{"formula": "monoclinic HfO2", "case": "Ca–Nb defect pair (Ca_Hf–Nb_Hf), charge -2, spin 1/2, about C1 symmetry, nucleus: Hf with 7 O at 2.06 to 2.26 Å, 3.44 Å from the atom with the most spin", "xc": "r²SCAN on HSE06 geometries", "remark": "hardly checked against measurements for such a metal; the isotropic part lacks core polarization", "A_iso(¹⁷⁷Hf) [MHz]": 8.38, "¹⁷⁷Hf anisotropic hyperfine parameter b (A∥ = a + 2b) [MHz]": -0.19}
{"formula": "HfZrO4", "sg": "Pc, no. 7", "case": "Al–Ti defect pair (Al_Hf–Ti_Hf), polar orthorhombic phase, Hf and Zr in alternate (001) planes, charge -2, spin 1/2, about C1 symmetry, nucleus: Hf with 7 O at 2.01 to 2.32 Å, 3.77 Å from the atom with the most spin", "xc": "PBEsol on HSE06 geometries", "remark": "hardly checked against measurements for such a metal; the isotropic part lacks core polarization", "A_iso(¹⁷⁷Hf) [MHz]": 1.13, "¹⁷⁷Hf anisotropic hyperfine parameter b (A∥ = a + 2b) [MHz]": 0.29}